r²SCAN+rVV10 gives ethylenediamine adsorbed on hydroxylated α-Al2O3(0001), with 15.3 bridging OH per nm² (coverage 0.73 per nm², intact) a net charge of the adsorbed species by Bader partitioning of 0.05 e and an adsorption-induced vacuum level shift of -0.43 eV.
DD-RSH-CAM gives Zr-site Rh in polar orthorhombic ZrO2 (remark: the carriers may be the host's own; a charge may not be stable) a maximum stable charge state of 3 e.
ωB97M-V//ωB97X-D3(BJ) gives the gas-phase dissociative ionization e⁻ + InMe2Br → InMe2⁺ + Br + 2 e⁻ (remark: not checked against measurements) a thermochemical threshold at 0 K of 9.58 eV.
DFT-r2SCAN predicts that Ti at the coincidence interface of Mo(110) with Ru(0001) (most stable site, one solute atom per 1.05 nm², matched at 15:16 surface cells, rotated by 24.7°, Ru strained by 3% and 0.9%) (remark: an idealized interface, with no sites tried inside the Ru) has a nearest Ru neighbor distance of the Ti solute of 2.55 Å, a nearest Mo neighbor distance of the Ti solute of 2.73 Å, an atoms-in-molecules (AIM) charge of the Ti solute atom of 1.28 e and a site volume of the Ti solute from Voronoi tessellation of 16.0 Å³.
rev-vdW-DF2//r²SCAN+rVV10 predicts that the reaction Mo(MeCp)(CO)2(NO) → O* + C8H7MoNO2* (Mo(MeCp)(CO)2(NO) = dicarbonyl(methylcyclopentadienyl)(nitrosyl)molybdenum) at a full inhibitor layer of aniline (bound by aniline → C6H6N* + ½ H2; 2.0 per nm²), less one molecule per cell, on bare (110) face of tungsten (cell footprint 1.48 nm²) (remark: not checked against measurements) has an energy of the transition state with respect to the separated reactants of -5.05 eV, a ΔE‡ (from the adsorbed state) of 0.53 eV and a ΔE, separated reactants → adsorbed products of -8.32 eV.
PBE0-D3(BJ)//ωB97X-D3(BJ) predicts that the gas-phase dissociation HfCp(OMe)3 → Hf(OMe)3 + Cp (remark: not checked against measurements) has a bond dissociation energy at 0 K of 4.05 eV.
transition-state theory on rev-vdW-DF2//r²SCAN+rVV10 predicts that the reaction [C6H5S]* + Ru(tmm)(CO)3 → [C6H5S]Ru(tmm)(CO)2* + CO (Ru(tmm)(CO)3 = tricarbonyl(trimethylenemethane)ruthenium) at a full inhibitor layer of benzenethiol (bound by PhSH + NH2* → C6H5S* + NH3; 3.4 per nm²) on amorphous Si3N4 with 4.3 NH2 and 4.3 NH per nm² (1.16 nm² cell, gas at 10 Pa) (remark: not checked against measurements; a higher saddle may lie on the way; an unconfirmed saddle; its edge-sharing tetrahedra may be unusually reactive; one patch of a glass that a learned potential made; the slab has a lower form; with estimated vibrations) has a base-10 logarithm of the per-site net rate in s⁻¹ at 150 °C, assuming no competing reactions of -33.8, a base-10 logarithm of the per-site net rate in s⁻¹ at 250 °C, assuming no competing reactions of -27.4 and a base-10 logarithm of the per-site net rate in s⁻¹ at 350 °C, assuming no competing reactions of -23.0.
r²SCAN+rVV10 predicts that antipolar orthorhombic (Pbca) ZrO2 with Zn on 9.38% of the cation sites and compensating vacancies on 4.69% of the O sites (stress-free, one quasi-random Zr29Zn3O61 cell) (remark: not checked against measurements) has a pseudocubic lattice parameter, shortest axis of 5.047 Å, an intermediate-length cell edge in the pseudocubic setting of 5.102 Å and a longest pseudocubic lattice constant of 5.206 Å.
PBE0-D3(BJ)//ωB97X-D3(BJ) predicts that gaseous ReOCl⁻ (doublet, anion of: chlorooxorhenium) has an Eel(quartet) − Eel(doublet) of 0.26 eV.
r²SCAN+rVV10 predicts that wurtzite AlN doped with 16.7% Sc on the cation sites (zero pressure, one Al40Sc8N48 SQS, single-domain state) has a clamped-ion piezoelectric constant e33 of -0.49 C/m², an internal-strain term of e33 of 2.48 C/m² and a clamped-ion elastic modulus C33 of 414 GPa.
scalar-relativistic r²SCAN predicts that an isolated pair of neutral Li and Sc atoms (lowest electronic state found, head-on collision, by centre-of-mass energy) (remark: not checked against measurements) has an apsis of the collision at 1000 eV of 0.2512 Å and an apsis of the collision at 3000 eV of 0.1353 Å.
harmonic transition-state theory on RPBE//rev-vdW-DF2 gives decomposition of surface-bound CH2CHC to CHCHC* and H* on Ru/Si-terminated CsCl-type RuSi (110) a log10 of the forward rate constant in s⁻¹ at 200 °C of -0.9, a log10 of the forward rate constant in s⁻¹ at 300 °C of 1.6, a log10 of the forward rate constant in s⁻¹ at 400 °C of 3.3 and a log10 kb (s⁻¹ per site, unit coverages) at 300 °C of 3.9.
HSE06 on r²SCAN geometries predicts that an O vacancy (charge +1; the missing O was bonded to 2 Ga and 2 Zn; nearest metals Ga at 2.0 Å, Ga at 2.1 Å, Zn at 2.5 Å, Zn at 2.7 Å and Ga at 3.1 Å) in amorphous Ga-Zn mixed oxide with a molar Ga-to-Zn ratio of 5:1 (remark: not checked against measurements; a learned potential made the glass; this form is never the stable one in HSE06) has a standard deviation σ of the entire In, Ga and H hyperfine pattern in ESR of 164.6 mT, an rms width of the whole ESR spectrum from In, Ga and H hyperfine coupling with the dominant nucleus omitted of 7.9 mT and a spin PR (fraction of the ~170-atom supercell) of 0.025.
transition-state theory on HSE06-D3(BJ)//r²SCAN+rVV10 gives the reaction C6H4N3* + H2O → benzotriazole + OH* at a full inhibitor layer of benzotriazole (bound by benzotriazole + OH* → C6H4N3* + H2O; 2.1 per nm²) on amorphous SiO2 with 4.1 OH per nm² (1.45 nm² cell, gas at 10 Pa) (remark: r2SCAN+rVV10 missed its lab check on layers' densities and losses; a higher saddle may lie on the way; one patch of a glass that a learned potential made; the slab has a lower form) an Arrhenius activation energy of the reaction from the adsorbed state at 250 °C of 0.61 eV, a log10(k/s⁻¹) from the adsorbed state at 250 °C of 6.8, a log10 of the back-reaction rate constant in s⁻¹ at 250 °C of 2.1 and a base-10 logarithm of the reactive sticking coefficient, 250 °C of -4.7.
r²SCAN + T-matrix and Boltzmann transport predicts that P-site Sb in cubic GaP (neutral, defect concentration 1 × 10²⁰ cm⁻³) (remark: this method missed its lab check) has a mean phonon scattering rate at 0.5 THz due solely to defect-induced IFC changes of 0.0010 ns⁻¹, a mean phonon scattering rate at 1 THz due solely to defect-induced IFC changes of 0.019 ns⁻¹, a mean phonon scattering rate at 1.5 THz due solely to defect-induced IFC changes of 0.15 ns⁻¹, a mean phonon scattering rate at 2 THz due solely to defect-induced IFC changes of 0.95 ns⁻¹ and a mean phonon scattering rate at 3 THz due solely to defect-induced IFC changes of 24 ns⁻¹.
r²SCAN+rVV10 predicts that gadolinium–silicon co-doped tetragonal HfO2 (P42/nmc), on 12.5% and 6.25% of cation sites respectively, with 3.12% of O sites vacant as compensation (relaxed lattice parameters and positions (zero stress), one Hf26Gd4Si2O62 SQS, no configurational averaging) (remark: the tetragonal cell is distorted, and is tetragonal only on average) has a Q_Bader(Gd), mean of 2.21 e, a Q_Bader(Hf), mean of 2.73 e, a Q_Bader(Si), mean of 3.31 e and a Q_Bader(O), mean of -1.40 e.
CCSD(T)//ωB97X-D3(BJ) predicts that the gas-phase proton-transfer reaction SiH2Cl2 + (CH3)3CNH2 → SiH2ClNHC(CH3)3 + HCl has an enthalpy of reaction at 298 K of 21.0 kJ mol⁻¹.
LAK on r²SCAN geometries predicts that an In atom (bonded to 6 O at 2.17 to 2.28 Å) in amorphous In-Zn mixed oxide with a molar In-to-Zn ratio of 1:1 (pristine, quenched model 2) (remark: such values missed their lab check, which had only other elements; a learned potential made the glass) has a ¹¹⁵In C_Q of -139 MHz.
harmonic transition-state theory on r²SCAN+rVV10//rev-vdW-DF2 gives the reaction SiF* + H* → HF* + Si* on Si-terminated C54-TiSi2(111) (remark: the same calculation in rev-vdW-DF2 missed its lab check on barriers; a lower path, on which other bonds change too, may exist) a lg(kf/s⁻¹) at 200 °C, site-normalised, unit coverages of -6.6, a lg(kf/s⁻¹) at 300 °C, site-normalised, unit coverages of -3.1 and a lg(kf/s⁻¹) at 400 °C, site-normalised, unit coverages of -0.7.
rev-vdW-DF2 gives ClF adsorbate on the clean (111) surface of copper (coverage 1.14 per nm², reacted: split into F (on Cu) and Cl (on Cu), 1 Cl-F bond opened) a minimum Cl-Cu distance between adsorbate Cl and surface Cu of 2.36 Å.
r²SCAN+rVV10 predicts that one CH4 molecule in SiOCN glass (H atomic fraction 11%, model stoichiometry Si40O40N18C10H14) (at one cell's bottleneck, in a ring of 8 Si, 1 C, 2 N and 5 O atoms, centred 2.04 Å from the nearest atom of the undisturbed glass, closest contact H to H 1.89 Å) (remark: the glass is a bond-switching model) has a hop length d over the migration barrier of 4.9 Å, a maximum displacement of any glass atom between the initial and final states of the hop of 0.1 Å, a barrier height of that single hop above the higher of its two minima, at coarser numerical settings of 0.77 eV and a single-hop migration barrier from the deeper site (coarser settings) of 0.80 eV.
DFT-r2SCAN gives (N2)_i in a-GaZnO (Ga:Zn = 1:1) (charge 0, as an N2 molecule, with N bonded to no metal, and N bonded to Zn at 2.21 Å) (remark: a learned potential made the glass) a r(N–N) of 1.094 Å, a highest harmonic vibrational frequency of the defect atoms (host fixed) of 2391 1/cm and an average Bader charge of those N atoms of -0.04 e.
r²SCAN+rVV10 predicts that one HCl molecule in carbon-doped oxide (SiCOH) with one CH3 per Si (amorphous Si22C22O33H66 model) (one amorphous cell, at the diffusion path's bottleneck, nearest atom 1.66 Å from its center in the gas-free matrix, minimum penetrant–matrix distance H–H 1.85 Å) (remark: the glass is a bond-switching model; a lower path may be missing) has a hop length d over the migration barrier of 2.3 Å, a maximum displacement of any glass atom between the initial and final states of the hop of 1.3 Å, a barrier height of that single hop above the higher of its two minima, at coarser numerical settings of 0.03 eV and a single-hop migration barrier from the deeper site (coarser settings) of 0.20 eV.
optB88-vdW//rev-vdW-DF2 predicts that the reaction MoNF5* → MoNF4* + F* on Mo/N-terminated β-Mo2N(001) (remark: the same calculation in rev-vdW-DF2 missed its lab check) has a transition-state energy relative to the adsorbed reactant of 0.54 eV.